- Zr₄Al₃ in No. 191: DFT (PBE) density of states within about 0.2 eV of the Fermi level 0.519 states/eV per atom
- corundum-type In2O3 in R-3c, +1.5% biaxial strain in the (0001) plane: DFT (PBEsol) hole mass (harmonic mean over directions) 2.780 m_e, energy relative to the unstrained cell 5.207 meV/atom, mean in-plane stress, positive in tension 4.506 GPa
- ordered Ga₀.₇₅Al₀.₂₅P in No. 156, +2% uniaxial strain along [0001], other dimensions held: rSCAN electron effective mass 0.30 m_e
- GeWO5 in Pm: mBJ (remark: doubtful) electron effective mass 1.06 m_e